r²SCAN predicts that orthorhombic Ag$_2$MnSe$_4$Si (space group Pmn2$_1$) has a net magnetization of 0.00 Bohr magnetons per atom.

r²SCAN predicts that hexagonal GaRhZr (space group P-62m) has a net magnetization of 0.00 Bohr magnetons per atom.

HSE06 gives orthorhombic AsO$_5$Ta (space group Pnma) a net magnetization of 0.00 Bohr magnetons per atom.

r²SCAN gives rhombohedral N$_2$SrTa (space group R-3m) a net magnetization of 0.00 Bohr magnetons per atom.

r²SCAN+rVV10 gives tetragonal Cu$_2$KSrTe$_4$ (space group I4mm) a net magnetization of 0.00 Bohr magnetons per atom.

r²SCAN predicts that Pd4Al (space group P213) has a net magnetization of 0.00 Bohr magnetons per atom.

r²SCAN predicts that rhombohedral Lu$_5$Se$_4$ (space group R-3m) has a net magnetization of 0.04 Bohr magnetons per atom.

r²SCAN predicts that W2SiB2 (space group P4/mbm) has a net magnetization of 0.00 Bohr magnetons per atom.

r²SCAN+rVV10 gives N2O (space group Pnma) a net magnetization of 0.00 Bohr magnetons per atom.

HSE06+D3 predicts that tetragonal InKSe$_2$ (space group I-42d) has a net magnetization of 0.00 Bohr magnetons per atom.

r²SCAN+rVV10 predicts that tetragonal AgBi$_2$Gd (space group P4/nmm) has a net magnetization of 0.00 Bohr magnetons per atom.

r²SCAN+rVV10 gives tetragonal AgAlHg$_2$Te$_4$ (space group I-42m) a net magnetization of 0.00 Bohr magnetons per atom.

r²SCAN+rVV10 predicts that orthorhombic K$_2$S$_2$Te (space group Cmc2$_1$) has a net magnetization of 0.00 Bohr magnetons per atom.

r²SCAN gives orthorhombic Al$_3$BaCu$_2$ (space group Cmcm) a net magnetization of 0.00 Bohr magnetons per atom.

r²SCAN predicts that tetragonal BKN$_2$Na$_2$ (space group I4/mmm) has a net magnetization of 0.00 Bohr magnetons per atom.

r²SCAN predicts that Cr2B (space group Fddd) has a net magnetization of 0.00 Bohr magnetons per atom.